Calculated properties

TaNb₃O₈F₄ (space group Pmm2, orthorhombic); HSE; E_mix (ref. TaO₂F and NbO₂F, both Imma): -0.763 meV per atom